When La2PtAu intermetallic (Pmc2_1) is calculated with r²SCAN, the ε2^inter(0.5 eV) is 68, the ε2^inter(0.75 eV) is 43, the ε2^inter(1 eV) is 37, the ε2^inter(1.25 eV) is 28, the ε2^inter(1.5 eV) is 20 and the ε2^inter(2 eV) is 11.
When Mg2Sn5 (Pmmn) is calculated with r²SCAN, the ε2^inter(0.5 eV) is 135, the ε2^inter(0.75 eV) is 101, the ε2^inter(1 eV) is 82, the ε2^inter(1.25 eV) is 64, the ε2^inter(1.5 eV) is 50 and the ε2^inter(2 eV) is 27.
We ran r²SCAN on Sr2Ag3InAl4 intermetallic (P-4m2) and found that its ε2^inter(0.5 eV) is 90, its ε2^inter(0.75 eV) is 39, its ε2^inter(1 eV) is 21, its ε2^inter(1.25 eV) is 18, its ε2^inter(1.5 eV) is 18 and its ε2^inter(2 eV) is 17.
When the strontium copper germanide SrCuGe (Imm2) is calculated with r²SCAN, the ε2^inter(3 eV) is 12 and the ε2^inter(5 eV) is 6.3.
When Ca3PtSn3Bi2 intermetallic (P-62m) is calculated with r2SCAN+rVV10, the ε2^inter(0.5 eV) is 54, the ε2^inter(0.75 eV) is 33, the ε2^inter(1 eV) is 26, the ε2^inter(1.25 eV) is 17, the ε2^inter(1.5 eV) is 13 and the ε2^inter(2 eV) is 18.
When NiSbSi (P2_1/c) is calculated with r²SCAN, the ε2^inter(0.5 eV) is 15, the ε2^inter(0.75 eV) is 18, the ε2^inter(1 eV) is 23, the ε2^inter(1.25 eV) is 29, the ε2^inter(1.5 eV) is 35 and the ε2^inter(2 eV) is 38.
We ran r²SCAN on the platinum palladium silicide Pt2PdSi (Cmcm) and found that its ε2^inter(0.5 eV) is 47, its ε2^inter(0.75 eV) is 39, its ε2^inter(1 eV) is 29, its ε2^inter(1.25 eV) is 23, its ε2^inter(1.5 eV) is 20 and its ε2^inter(2 eV) is 17.
When W3CrB3 (Cmcm) is calculated with r²SCAN, the ε2^inter(0.5 eV) is 98, the ε2^inter(0.75 eV) is 83, the ε2^inter(1 eV) is 63, the ε2^inter(1.25 eV) is 46, the ε2^inter(1.5 eV) is 32 and the ε2^inter(2 eV) is 19.
We ran r²SCAN on the strontium iridium gold carbide Sr2IrAuC (P4/mmm) and found that its ε2^inter(3 eV) is 5.9 and its ε2^inter(5 eV) is 3.6.
When CuAuZn2 intermetallic (I4/mmm) is calculated with r²SCAN, the ε2^inter(3 eV) is 10 and the ε2^inter(5 eV) is 5.1.
When PdZn15 intermetallic (P-6m2) is calculated with r²SCAN, the ε2^inter(0.5 eV) is 110, the ε2^inter(0.75 eV) is 38, the ε2^inter(1 eV) is 20, the ε2^inter(1.25 eV) is 23, the ε2^inter(1.5 eV) is 43 and the ε2^inter(2 eV) is 44.
When Ag2GeHgSe2Te2 (Fmm2) is calculated with r2SCAN+rVV10, the ε2^inter(3 eV) is 5.9 and the ε2^inter(5 eV) is 6.6.
When the barium palladium silicide BaPd2Si (R-3m) is calculated with r²SCAN, the ε2^inter(3 eV) is 5.7 and the ε2^inter(5 eV) is 5.5.
When the barium palladium antimonide BaPd3Sb2 (C2/m) is calculated with r²SCAN, the ε2^inter(0.5 eV) is 58, the ε2^inter(0.75 eV) is 36, the ε2^inter(1 eV) is 30, the ε2^inter(1.25 eV) is 19, the ε2^inter(1.5 eV) is 13 and the ε2^inter(2 eV) is 8.6.
When Sc2NiGe (P21/m) is calculated with r²SCAN, the ε2^inter(3 eV) is 11 and the ε2^inter(5 eV) is 8.6.
We ran r²SCAN on YScPtAg intermetallic (P4mm) and found that its ε2^inter(0.5 eV) is 47, its ε2^inter(0.75 eV) is 22, its ε2^inter(1 eV) is 13, its ε2^inter(1.25 eV) is 10, its ε2^inter(1.5 eV) is 9.7 and its ε2^inter(2 eV) is 8.2.
When Ge2Mn3SiTi3 (P-62m) is calculated with r²SCAN, the ε2^inter(3 eV) is 15 and the ε2^inter(5 eV) is 8.4.
We ran r²SCAN on the magnesium platinum germanide Mg2PtGe (P2_1/m) and found that its ε2^inter(3 eV) is 14 and its ε2^inter(5 eV) is 6.2.
We ran r2SCAN+U on CeCu3Mn4O12 (Im-3) and found that its ε2^inter(3 eV) is 6.2 and its ε2^inter(5 eV) is 4.8.
We ran r²SCAN on the magnesium rhodium antimonide Mg5Rh6Sb (Immm) and found that its ε2^inter(0.5 eV) is 40, its ε2^inter(0.75 eV) is 32, its ε2^inter(1 eV) is 23, its ε2^inter(1.25 eV) is 18, its ε2^inter(1.5 eV) is 19 and its ε2^inter(2 eV) is 17.
When Ir2HfAl intermetallic (P4/mmm) is calculated with r²SCAN, the ε2^inter(3 eV) is 21 and the ε2^inter(5 eV) is 13.
When ZrPd9Cu2 intermetallic (P4/mmm) is calculated with r²SCAN, the ε2^inter(3 eV) is 13 and the ε2^inter(5 eV) is 7.2.
We ran r²SCAN on Ir2ZnIn2 (C2/c) and found that its ε2^inter(3 eV) is 12 and its ε2^inter(5 eV) is 11.
When TiVRuAl intermetallic (F-43m) is calculated with r²SCAN, the ε2^inter(3 eV) is 29 and the ε2^inter(5 eV) is 8.5.
We ran r²SCAN on the vanadium chromium silicide V2CrSi (Ama2) and found that its ε2^inter(0.5 eV) is 90, its ε2^inter(0.75 eV) is 60, its ε2^inter(1 eV) is 57, its ε2^inter(1.25 eV) is 47, its ε2^inter(1.5 eV) is 38 and its ε2^inter(2 eV) is 36.
When the calcium gallium silicide Ca3GaSi3 (Imm2) is calculated with r²SCAN, the ε2^inter(0.5 eV) is 18, the ε2^inter(0.75 eV) is 19, the ε2^inter(1 eV) is 19, the ε2^inter(1.25 eV) is 14, the ε2^inter(1.5 eV) is 9.5 and the ε2^inter(2 eV) is 7.0.
When the hafnium gold germanide HfAuGe2 (P4/nmm) is calculated with r²SCAN, the ε2^inter(3 eV) is 17 and the ε2^inter(5 eV) is 9.5.
When MgAu6Zn2 intermetallic (P-3m1) is calculated with r²SCAN, the ε2^inter(0.5 eV) is 114, the ε2^inter(0.75 eV) is 49, the ε2^inter(1 eV) is 21, the ε2^inter(1.25 eV) is 13, the ε2^inter(1.5 eV) is 9.8 and the ε2^inter(2 eV) is 5.7.
When the strontium silver arsenide SrAg4As2 (R-3m) is calculated with r²SCAN, the ε2^inter(3 eV) is 12 and the ε2^inter(5 eV) is 7.9.
We ran r²SCAN on Ca3LaIr2 intermetallic (C2/m) and found that its ε2^inter(3 eV) is 11 and its ε2^inter(5 eV) is 5.3.
We ran r²SCAN on MoSb2S (C2/m) and found that its ε2^inter(3 eV) is 17 and its ε2^inter(5 eV) is 11.
We ran r²SCAN on YZrRuIr (P4mm) and found that its ε2^inter(3 eV) is 14 and its ε2^inter(5 eV) is 11.